When W on Hf's site in HfO2 (Pca21) (charge -3, spin 1/2, about C1 symmetry, nucleus: O with 3 Hf at 2.03 to 2.15 Å, 3.11 Å from the atom with the most spin) is calculated with HSE06 (remark: the electron may be partly the host's own), the smallest-magnitude principal value of the ¹⁷O hyperfine tensor is -10.7 MHz, the oxygen-17 hyperfine interaction tensor eigenvalue with the middle absolute value is -10.8 MHz, the oxygen-17 hyperfine interaction tensor eigenvalue farthest from zero is -20.7 MHz and the A_iso^core(¹⁷O) is 2.39 MHz.